Calculated properties

When a random solid solution of Co₂₁Ge₁.₅W₀.₅B₆ (space group Fm3̄m) is calculated with DFT (r2SCAN), the mixing energy is -1.2 meV/atom, the interaction parameter is -0.096 eV per shared site, the net spin moment is 0.87 μB/atom, the density is 8.90 g/cm³ and the volume above Vegard's law is 0.1 %.
When a random solid solution of YCrₓMn₁₋ₓO₃ (x = 0.75) (space group Pnma) is calculated with r²SCAN+U, the mixing energy is 11.0 meV/atom, the interaction parameter is 0.294 eV per shared site, the net spin moment is 0.00 μB/atom, the density is 5.71 g/cm³ and the volume above Vegard's law is -0.3 %.